{"compound": "Ge", "system": "2D sheet", "method": "DFT (PBE)", "density of states within about 0.2 eV of the Fermi level [states/eV per atom]": 0.144, "mean in-plane Young's modulus of the sheet [N/m]": 50.71}
{"compound": "HfSnS4", "space_group": "Cmmm", "method": "DFT (PBE)", "density of states within about 0.2 eV of the Fermi level [states/eV per atom]": 0.075}